Calculated properties

α-aluminum(III) oxide (No. 167), Ta(i) defect, charge 0, spin 1/2, about C1 symmetry, nucleus: Al with 5 O at 1.79 to 2.05 Å, 2.31 Å from the atom with the most spin | HSE06 (remark: the isotropic part lacks core polarization) | smallest-magnitude principal value of the ²⁷Al hyperfine tensor: -34.3 MHz | intermediate-magnitude principal value of the ²⁷Al hyperfine tensor: -35.6 MHz | ²⁷Al principal hyperfine constant Aii (largest in magnitude): -36.7 MHz
4H-carborundum, (O(C)–Al(Si)) defect complex, 4H polytype, charge 0, spin 1/2, on the hexagonal site of C and the quasi-cubic site of Si, about C1 symmetry, nucleus: Al with 1 O at 1.94 Å and 3 C at 1.95 to 1.97 Å, part of the defect, 3.31 Å from the atom with the most spin | HSE06 (remark: the isotropic part lacks core polarization) | smallest-magnitude principal value of the ²⁷Al hyperfine tensor: -0.06 MHz | intermediate-magnitude principal value of the ²⁷Al hyperfine tensor: -1.09 MHz | ²⁷Al principal hyperfine constant Aii (largest in magnitude): 4.60 MHz
aluminium nitride (AlN), (Vac(N)–Be(Al)) defect complex, charge -1, spin 1/2, about Cs symmetry, nucleus: Al with 3 N at 1.92 to 1.96 Å, 2.98 Å from the atom with the most spin, mean of 2 alike | HSE06 (remark: the isotropic part lacks core polarization) | smallest-magnitude principal value of the ²⁷Al hyperfine tensor: 69.2 MHz | intermediate-magnitude principal value of the ²⁷Al hyperfine tensor: 73.1 MHz | ²⁷Al principal hyperfine constant Aii (largest in magnitude): 113 MHz
ZrSiO4 (I41/amd), Al on Si's site, charge +1, spin 1, about C2 symmetry, nucleus: Al with 4 O at 1.68 to 1.79 Å, part of the defect, 1.79 Å from the atom with the most spin | HSE06 (remark: a lower, rearranged state exists; the isotropic part lacks core polarization) | smallest-magnitude principal value of the ²⁷Al hyperfine tensor: -20.8 MHz | intermediate-magnitude principal value of the ²⁷Al hyperfine tensor: -22.6 MHz | ²⁷Al principal hyperfine constant Aii (largest in magnitude): -24.0 MHz